formula, space group, system, theory, remark, result
wurtzite GaN, -, "osmium substituting for gallium, net spin 1 μB at charge +2 and 0 μB at charge +1", HISS, "such barriers missed their lab check, and real ones can be far lower", classical capture barrier from the configuration-coordinate curves (electron capture at charge +2) 2.26 eV; Marcus capture barrier (electron capture at charge +2) 2.18 eV; Marcus capture barrier (hole capture at charge +1) 0.18 eV
"wurtzite GaN alloyed with Ca and Zr at 12.5% and 12.5% of the cation sites, respectively", -, "stress-free, one quasi-random Ga36Ca6Zr6N48 cell", LDA, not checked against measurements, lattice constant a 3.287 Å; lattice constant c 5.202 Å
second transition state in the aqueous cleavage of the Ge-N bond of Ge(OH)3-NH2 (a cluster model of the oxidised surface of a nitride of Ge) by F⁻, -, "3 further explicit waters, etchant at 1 mol/L, associative path; at this point: H transfer", B3LYP-D4/C-PCM, -, Ge-N distance (bond to the leaving group) 1.949 Å; magnitude of the imaginary frequency 966 cm-1
the Σ51 (117)[1-10] symmetric tilt grain boundary in rock-salt ZrN, -, -, RPBE, not checked against measurements, grain boundary energy 2.022 J/m²
zinc-blende InP, -, "lead substituting for indium, charge +1", HSE06, -, on-site force constant of Pb (in any direction) 10.0 eV/Å²
beta-Si3N4, -, "interstitial hydrogen atom, net spin 1 μB at charge 0 and 0 μB at charge -1, in a metastable form at charge -1", DD-r2SCAN + one-dimensional multiphonon theory with HSE06 coupling, "one charge is never the lowest (negative U); one vibration describes it poorly; other routes probably dominate; near or past the s-wave limit, so it only shows fast capture; depends on where the coupling is taken; such values missed their lab check badly, and real capture can be far faster", direct multiphonon capture cross-section at 300 K (hole capture at charge -1) 1.1e-16 cm²
the gas-phase reaction TaEt → Ta + Et, -, -, PBE0-D3(BJ), -, Ta-C distance to the leaving ligand in the reactant 2.042 Å; total Wiberg-Mayer bond order to the leaving ligand 1.11; relaxed force constant of the bond that breaks 195 N/m; Bader charge on the leaving ligand in the reactant -0.43 e; electronic dissociation energy to unrelaxed fragments 273 kJ/mol
HBr adsorbed on bare β-Ga2O3(010), -, "coverage 0.73 per nm², intact", HSE06-D3//r2SCAN+rVV10, "not checked against measurements; the surface is metastable, as it has a lower form; at best metastable, as a reacted form is lower in r2SCAN+rVV10", adsorption energy (negative if bound) -0.73 eV
"In-Ga-Zn oxide (amorphous, 1:3:6 metal atomic ratio)", -, "O atom (neighbours Zn at 1.89 Å (which has 4 O), Zn at 1.96 Å (4 O), In at 2.05 Å (6 O)), defect-free, quenched sample 4, 1 eV broadening, energy scale calibrated to ZnO's measured peak", r2SCAN with a full core hole, not checked against measurements; a learned potential made the glass, peak cross-section of the O K-edge absorption (1st of 3 peaks) 0.94 Mb; peak cross-section of the O K-edge absorption (2nd of 3 peaks) 0.88 Mb; peak cross-section of the O K-edge absorption (3rd of 3 peaks) 0.43 Mb
Gd-doped monoclinic ZrO2 (P21/c) with Gd on 18.8% of cation sites and charge-compensating vacancies on 4.69% of O sites, -, "stress-free, one quasi-random Zr26Gd6O61 cell", r2SCAN+rVV10, -, mean Born effective charge of Gd 3.97 e; mean Born effective charge of Zr 5.21 e; mean Born effective charge of O -2.61 e
reaction SiFI2(g) + e⁻ → SiFI⁺(g) + I(g) + 2e⁻, -, -, B2GP-PLYP-D3(BJ)//ωB97X-D3(BJ), not checked against measurements, thermochemical threshold energy at 0 K 10.79 eV
"In-Ga-Zn oxide (amorphous, 10:1:1 metal atomic ratio)", -, "O atom (bonded to 2 In and 1 Ga; 2.66 Å from the defect) at an O vacancy holding two H (charge 0; as two H on metals; the missing O was bonded to 2 In, 1 Ga and 1 Zn; nearest metals Ga at 2.2 Å, Zn at 2.2 Å, In at 2.2 Å, In at 2.3 Å and In at 3.6 Å)", LAK on r2SCAN geometries, such values missed their lab check; a learned potential made the glass, quadrupole coupling C_Q of ¹⁷O 4.95 MHz
the reaction SiH3OC(CH3)(CHC(CH3)(O))* → SiH2OC(CH3)(CHC(CH3)(O))* + H* on Si-terminated IrSi(011) (axes b < a < c), -, -, harmonic transition-state theory on rev-vdW-DF2, "this method missed its lab check on barriers; a lower, chelated state may have been missed; the saddle has no imaginary mode on a rigid slab; it probably has a faster way to split; the saddle is mainly another motion than the bond's breaking", log10 of the forward rate constant in s⁻¹ (200 °C) 12.2; log10 of the forward rate constant in s⁻¹ (300 °C) 12.2; log10 of the forward rate constant in s⁻¹ (400 °C) 12.2
TiBr4* → TiBr3* + Br* step on the Al-terminated γ-TiAl(110) slab, -, -, RPBE//rev-vdW-DF2, -, activation barrier from the adsorbed reactant 0.29 eV; energy of the transition state relative to the gas-phase reactant -0.89 eV
SrTiO3 perovskite (1 Sr_Ti + 1 O vacancy per 8 f.u.), -, "lowest arrangement found, stress-free", LDA, not checked against measurements, energy relative to 0.875 perovskite SrTiO3 + 0.25 rock-salt SrO 358.5 meV per formula unit
(110) surface of molybdenum with a 2×1 superstructure of oxygen in threefold hollows at half-monolayer coverage, -, "C atom (bonded to 2 H, C and Al; C-C 1.53 Å, C-Al 1.97 Å) of intact adsorbed AlEt3, coverage 0.89 per nm²", r2SCAN+rVV10, "at best metastable, as a reacted form is lower", bond length C-H 1.10 Å; height above the adsorbate-free surface's top heavy atom 3.0 Å
WSi2, "I4/mmm, No. 139", "(110) SF, with a shift of 1/4[1-11], under 3% tensile strain along the plane's normal, counting the work against that constant stress", r2SCAN, this method missed its lab check, fault energy 572 mJ/m²
adsorbed SiCl4 on bare Cu(111), -, "coverage 1.14 per nm², intact", vdW-DF2, "the same calculation in r2SCAN+rVV10 missed its lab check; at best metastable, as a reacted form is lower in r2SCAN+rVV10", adsorption energy (negative if bound) -0.36 eV
isolated neutral Ne–Bi atom pair, -, "lowest electronic state found, head-on collision, by centre-of-mass energy", scalar-relativistic LDA, "not checked against measurements; lacks spin-orbit coupling, which matters here", distance of closest approach (at 1 eV) 2.245 Å; distance of closest approach (at 3 eV) 1.890 Å; distance of closest approach (at 10 eV) 1.550 Å; distance of closest approach (at 30 eV) 1.288 Å; distance of closest approach (at 100 eV) 1.019 Å
O dangling bond (backed by one Si) near the interface of SiO2 on Si0.5Ge0.5(001) strained to Si, -, "5.5 Å into the amorphous SiO2 from interface 1, Fermi level at the VBM of Si0.5Ge0.5, against H2 molecules", r2SCAN, one site in one model; not checked against measurements, formation energy from the H-passivated site (charge -1) 2.14 eV
"In-Ga-Zn oxide (amorphous, 1:3:2 metal atomic ratio)", -, "Ga atom (bonded to 5 O; 3.91 Å from the defect) at an O vacancy holding two H (charge +2; as one H on metal and a hydroxyl; the missing O was bonded to 2 In, 1 Ga and 1 Zn; nearest metals Ga at 1.7 Å, In at 2.2 Å, Zn at 2.6 Å, In at 2.7 Å and Ga at 3.7 Å)", r2SCAN, "not checked against measurements; a learned potential made the glass; without the cell's charged background, about 0.2 eV higher per unit of positive charge; with the core hole its sign may differ", initial-state Ga 1s binding-energy shift (relative to its element's mean in the defect-free film) -0.46 eV; initial-state Ga 1s binding-energy shift (relative to the same atom without the defect) 0.07 eV
"In-Ga-Zn oxide (amorphous, 5:1:6 metal atomic ratio)", -, "O atom (bonded to 1 In and 3 Zn; 3.57 Å from the defect) at an O vacancy (charge 0; the missing O was bonded to 2 In and 2 Zn; nearest metals In at 1.4 Å, Zn at 2.2 Å, Zn at 2.6 Å, Zn at 2.6 Å and In at 2.7 Å)", LAK on r2SCAN geometries, such values missed their lab check; a learned potential made the glass, quadrupole coupling C_Q of ¹⁷O -2.34 MHz
"MoSi2 film grown by thermal ALD from sequential Mo(C6H6)2 and SiH3N(CH3)2 exposures, in that order, on Si-terminated tetragonal-phase MoSi2(112)", -, "doses: 10 Pa for 2 s then 100 Pa for 10 s, with 5 s purges", a mean-field microkinetic model on optB88-vdW//rev-vdW-DF2 (worse than guessing on published processes), "this model missed its lab check; the model has no sink for the precursor's carbon, so any that stays limits growth; saturation is unsure, as dense layers rebuild the surface; no growth of MoSi2, with solid SiC favoured; that may be false, as this functional puts deposition too far uphill; the lack of growth may be false, as a ligand can't leave in the model", net Mo growth per cycle (200 °C) 0.00 atoms/nm²; net Si growth per cycle (200 °C) 0.00 atoms/nm²
Si-doped polar orthorhombic HfO2 (Pca2₁) with Si on 6.25% of cation sites, -, "stress-free, one quasi-random Hf30Si2O64 cell, uniform polarization reversal through the tetragonal structure", HSE06 on r2SCAN+rVV10 geometries, not checked against measurements; the tetragonal structure is distorted, switching barrier 28.5 meV per formula unit
clean Si(001)-(2×1) surface, -, "reaction SiH2Cl2(g) → SiH2Cl* + Cl* (dissociative adsorption; the two halves go to the two atoms of one dimer) at whichever two nearby dimer atoms give the lowest path (bare Si and bare Si), 2.36 nm² cell", r2SCAN+rVV10, -, Si-Si distance at the transition state (a bond that the reaction forms) 2.89 Å; Cl-Si distance at the transition state (a bond that the reaction forms) 2.34 Å; Si-Cl distance at the transition state (a bond that the reaction breaks) 2.19 Å; lower bound on the transition state's imaginary frequency 57 cm-1
Al, "Fm-3m, No. 225", substitutional Os solute on the Al site at a coherent (111) twin boundary, RPBE on rescaled r2SCAN geometries (VASP), not checked against measurements; the reference site may not be converged, "segregation energy (on the site nearest the fault plane, negative if bound) 0.004 eV; segregation energy (on the lowest site near the fault, negative if bound) -0.016 eV"
cubic SrTiO3, -, interstitial molybdenum atom, r2SCAN, this charge state isn't settled, Bader charge of the Mo atom (defect charge +4) 2.09 e
anatase TiO2 supercell of 16 formula units with 1 Ti replaced by Mg and 2 H added interstitially, -, "lowest arrangement found, stress-free", LDA, the same calculation in r2SCAN+rVV10 missed its lab check; the rutile cell can't hold a distortion that may lower it; these methods wrongly put other TiO2 phases below rutile, energy relative to the rutile phase -9.1 meV per formula unit
tellurium-doped 3C-SiC (F-43m) with [Te_Si] = 4.5×10²⁰ cm⁻³ (0.926% of that sublattice), -, "periodic array of neutral dopants, at the undoped r2SCAN lattice, no spin-orbit coupling", r2SCAN, not checked against measurements, Fermi level above the conduction band edge 0.437 eV
near-interface Mg_In in an a-HfO2/a-In2O3 stack, -, 3.0 Å into the amorphous In2O3 from interface 1, HISS, one site in one model; shallow levels aren't counted; includes a wider rearrangement of the stack, stable charge with the Fermi level at the VBM of amorphous In2O3 1 e; stable charge with the Fermi level at the CBM of amorphous In2O3 -1 e
"hexagonal AlN (layered, sheets fixed flat) with an average La cation-site occupancy of 8.33% and the dopants in successively filled adjacent layers perpendicular to c", -, "stress-free, Al44La4N48 cell", r2SCAN+rVV10, not checked against measurements, lattice constant a 3.367 Å; lattice constant c 4.350 Å
"tetragonal (P42/nmc) ZrO2 supercell with 12.5 La atoms per 100 cation sites and 3.12 compensating vacancies per 100 O sites, with the dopants filling consecutive cation planes stacked along [001] of the polar phase", -, "stress-free, Zr28La4O62 cell", r2SCAN+rVV10, "the tetragonal cell is distorted, and is tetragonal only on average", mean Born effective charge of La 4.29 e; mean Born effective charge of Zr 5.40 e; mean Born effective charge of O -2.71 e